First-principles data

Within r²SCAN, Co4InAlB4 (Cmmm, #65) is found to have a formation energy of -0.13 eV/atom.

Within Tersoff (force field), diamond-cubic germanium (Fd-3m, #227) is found to have a G_Hill of 57.92 GPa, an E_VRH of 138.5 GPa, an elastic modulus C11 of 138.3 GPa, an elastic modulus C12 of 44.66 GPa, an elastic modulus C44 of 66.79 GPa and a Poisson's ratio (Voigt–Reuss–Hill average) of 0.196. In experiments on it, the shear modulus is 54.8 GPa, the Young's modulus is 131.6 GPa (isotropic aggregate from single-crystal elastic constants), the C11 is 128.35 GPa (single crystal, 298 K), the C12 is 48.3 GPa (single crystal, 298 K), the C44 is 67.1 GPa (diamond structure) and the Poisson's ratio is 0.278 (close to -s12/s11, cube-axis value).